Calculated properties

compound	space group	functional	remark	lowest optical phonon at the zone centre (negative if imaginary) [cm⁻¹]
tetragonal MgRh4Ge6	I-42m	PBEsol	-	94.15
tetragonal IrRh4Al5	P4/mmm	PBEsol	-	71.93
rhombohedral La2Al2Se	R-3m	SevenNet-0 (machine-learned potential)	-	72.03
tetragonal TiPt7	I4/mmm	PBEsol	-	84.49
WAlN2	P3m1	PBEsol	-	67.18
Cs2TlAs	Amm2	PBEsol	-	33.67
tetragonal Ti4CoPd	P4/mmm	MACE-MPA-0 (machine-learned potential)	doubtful: it relaxed to a cell whose proportions differ from the given one's by over 8%	94.45
hexagonal CoPt5	P-62m	PET-OMat-S (machine-learned potential)	-	65.49
orthorhombic TiCo5	Cmmm	MEAM (force field)	doubtful: it relaxed to a cell whose proportions differ from the given one's by over 8%	158.8
La3Rh4Ga2	C2/m	PET-OMat-S (machine-learned potential)	-	53.82
monoclinic Sr2SnS3	C2/c	PET-MAD-S 1.6 (machine-learned potential)	-	-30.27
monoclinic Ti6N5	C2/m	PBEsol	-	239.0
tetragonal TiPtAu	P4/nmm	PBEsol	-	66.83
KLiCu2Cl4	I222	LDA	-	31.50
tetragonal LaY2Cu	P4/mmm	PBEsol	-	77.24
Ta4Nb5Rh	P4/mmm	PET-MAD-S 1.6 (machine-learned potential)	-	37.86